Within HSE, C14H18Br2At2N2 (P-1, triclinic) (under 4.5 GPa) (remark: doubtful: the cell isn't fully relaxed) is found to have a computed smallest direct gap of 3.213 eV and a hole mass (harmonic mean over directions) of 1.302 m_e.
cubic titanium disulfide (applied [001]–[110] shear of +3.38%) was studied in SG4, where its energy relative to the unstrained cell equals 2.698 meV/atom and its shear stress equals 1.381 GPa.
PbHg5S6 (P3m1) was studied in PET-OMat-S (machine-learned potential) (remark: without LO-TO splitting), where its top optical phonon equals 261 cm⁻¹.
SrMg2Ni (Cmcm, orthorhombic) was studied in r²SCAN, where its density equals 3.349 g/cm³, its mean distance to the nearest neighbour equals 2.815 Å, its lattice constant a equals 4.287 Å, its lattice constant b equals 11.18 Å, its lattice constant c equals 8.063 Å and its mean distance from the Ni site to its 9 nearest neighbours equals 2.886 Å.
WIr2 (C2/m, monoclinic) (using the WCo2 cell parameters) was studied in GGA-PBEsol, where its density of states within about 0.2 eV of the Fermi level equals 0.604 states/eV per atom.
Within mBEEF, MgSc2Ni (P4/mmm) is found to have a volume of 19.8 Å³ per atom.
ZrMoSi (P-62m, hexagonal) was studied in GGA-PBEsol, where its density of states within about 0.2 eV of the Fermi level equals 1.066 states/eV per atom, its shear modulus (Hill average) equals 91.19 GPa, its Young's modulus (Hill average) equals 235.5 GPa, its energy relative to the Pnma structure equals 82.78 meV/atom, its Poisson's ratio (Hill average) equals 0.291 and its longitudinal speed of sound in a polycrystal equals 6.539 km/s.
Ti3Ru (Fm-3m, cubic) (under 7.5 GPa) was studied in PET-OMat-S (machine-learned potential), where its volume equals 14.9 Å³ per atom.
manganese carbodiimide (P6_3/mmc, hexagonal) was studied in SevenNet-l3i5 (machine-learned potential) (remark: not the ground state), where its bulk modulus equals 64 GPa.
HfCr3Al2C2 (P3m1, trigonal) was studied in HSE, where its energy of formation equals 0.15 eV per atom.
Within r²SCAN, La6In2SnGe (F222, orthorhombic) is found to have a density of 6.669 g/cm³, a mean distance to the nearest neighbour of 3.166 Å, a lattice constant a of 7.468 Å, a lattice constant b of 9.791 Å, a lattice constant c of 17.09 Å and a mean distance from the Sn site to its 8 nearest neighbours of 3.276 Å.
Within vdW-DF-cx, ordered Zr0.5Ti0.5C (P-3m1, trigonal) is found to have a density of states within about 0.4 eV of the Fermi level of 0.171 states/eV per atom.
Ru3Ga (Fm-3m, cubic) was studied in vdW-DF-cx, where its net moment equals 0.33 μB per atom.
Within r²SCAN, NiVO4 (P2/c, monoclinic) (under uniaxial strain of -1.5% in the [010] direction) is found to have a net moment of 0.17 μB per atom.
Sn2As2Se5 (P3m1) was studied in rev-vdW-DF2, where its computed band gap equals 0.00 eV.
NiAuAl4 (P3m1, trigonal) was studied in MS-B86bl, where its energy of formation equals -0.25 eV per atom.